Simulation summary

cubic pyrochlore Y2Ge2O7 / r2SCAN / density-of-states mass of the electrons 0.34 mₑ / density-of-states mass of the holes 11.00 mₑ / electrons' least distance to the next band, among the states near their edge 1.41 eV / electron mass in the lightest direction 0.35 mₑ / electron mass in the heaviest direction 0.35 mₑ / distance from the electrons' edge to the other spin's 0.00 eV
LiNaO in P6_3/mmc / HSE06 / calculated band gap 4.8 eV
La2WMoN6 in R3 / r2SCAN / net moment 0.0 μB/atom
HgGeF6 in R-3 / r2SCAN / shear modulus 13 GPa / Young's modulus 35 GPa
PtIr3P2 in I4_1md, (112) facet / r2SCAN / surface energy 1.8 J/m2
GaPtIr3Ge3 in Pm / r2SCAN / shear modulus 61 GPa / Young's modulus 162 GPa
Ga5La3Cs2Si4 in C2/m / r2SCAN+rVV10 / calculated band gap 0.0 eV
Ru3CoSi4 in Im-3m, (110) facet / r2SCAN / surface energy 1.3 J/m2
TiGeO4 in Pmn2_1 / DD-r2SCANH with spin-orbit coupling / excess of the least direct gap over the band gap by DD-r2SCANH 0.00 eV
Zr8ScO9 in P-6 / r2SCAN / volume 13 Å³/atom
Hg2CdZnS4 in Cm / r2SCAN / volume 24 Å³/atom
CsSr7Cu4As7O32S in Pm / r2SCAN+U / volume 16 Å³/atom
Pt2NiCo in P4/mmm, (102) facet / r2SCAN (remark: on (102), O next to Ni, H to Pt) / barrier to splitting gaseous H2O in r2SCAN 0.22 eV / barrier to splitting adsorbed H2O in r2SCAN 0.85 eV / transition-state energy for splitting H2O in r2SCAN 0.22 eV
TaSiSb in P4/nmm, (001) facet / r2SCAN / surface energy 0.8 J/m2
PbS2 in I4/mcm / rev-vdW-DF2, with faces that a learned potential relaxed and DFT didn't / formation energy of a 5 nm particle, from slabs that a learned potential relaxed and DFT didn't -0.292 eV per atom
In2SrBa2O6 in C2/c, (110) facet / r2SCAN / surface energy 0.8 J/m2